tin telluride (SnTe) (P6_3/mmc, No. 194) by rev-vdW-DF2 -> ρ 5.064 g cm⁻³, mean nearest-neighbour distance 3.106 Å, a-axis lattice constant 5.380 Å, c lattice constant 6.445 Å, smallest separation between any tin atom and another atom 3.106 Å [expt.: SnTe (cubic, Fm-3m): density 6.407 g/cm³ (polycrystal, main phase of sintered pellet with SnO2 and Te, powder XRD Rietveld)]
platinum telluride (PtTe) (Fm-3m, No. 225) by PBE+D3(BJ) -> ρ 12.85 g cm⁻³, mean nearest-neighbour distance 2.753 Å, a-axis lattice constant 5.505 Å, smallest separation between any platinum atom and another atom 2.753 Å
Ge3C (Pmn2_1, No. 31) by DFT (PBEsol) -> ρ 5.639 g cm⁻³, mean nearest-neighbour distance 2.022 Å, a-axis lattice constant 3.563 Å, lattice parameter b 6.036 Å, c lattice constant 6.296 Å, first-shell ⟨d⟩ at the Ge site 2.044 Å
MoSnS4 (Cmmm) by DFT (PBEsol) -> ρ 4.565 g cm⁻³, mean nearest-neighbour distance 2.404 Å, a-axis lattice constant 7.975 Å, lattice parameter b 8.067 Å, c lattice constant 3.878 Å, mean Mo-site bond distance (CN = 6) 2.386 Å
copper yttrium telluride (CuYTe2) (P-4m2, No. 115) by PBE+D3(BJ) -> ρ 6.655 g cm⁻³, mean nearest-neighbour distance 2.886 Å, a-axis lattice constant 4.952 Å, c lattice constant 4.147 Å, mean Y-site bond distance (CN = 4) 2.886 Å
titanium fluoride (TiF) (P6_3/mmc, No. 194), at 10 GPa by DFT (LDA) -> ρ 5.596 g cm⁻³, mean nearest-neighbour distance 2.250 Å, smallest separation between any titanium atom and another atom 2.250 Å
SiC (P3m1, No. 156) by DFT (PBE) -> ρ 3.120 g cm⁻³, mean nearest-neighbour distance 1.796 Å, a-axis lattice constant 2.798 Å, c lattice constant 9.445 Å, mean C-site bond distance (CN = 4) 1.767 Å [expt.: SiC (phase not stated): density 3.21 g/cm³ (platelets)]
Nb3Ir intermetallic (Pm-3n, No. 223) by DFT (PBEsol) -> ρ 11.73 g cm⁻³, mean nearest-neighbour distance 2.630 Å, a-axis lattice constant 5.109 Å, mean Ir-site bond distance (CN = 12) 2.856 Å [expt.: density 11.52 g/cm³, a = 5.131 Å (A15, 298 K)]